Computed values

Compound & Symmetry & Case & expt. & Method & Remark & Calculated band gap [eV] \\
\hline
tetragonal KLaZr2O6 & I-42m & (100) biaxial strain, ε = +3% & - & GGA-PBEsol & - & 3.55 \\
spinel CdIn2Se4 & Fd-3m & - & CdIn2Se4 (phase not stated): band gap 1.55 eV (298 K) & HSE & doubtful: the step to a band edge, which was taken from another method's bands, may not hold here & 0.95 \\
HfZrO4 & Pc & +1% uniaxial strain along [100] & - & WC & - & 3.70 \\
hexagonal TiGe & P6_3/mmc & - & - & GGA-PBE & - & 0.00 \\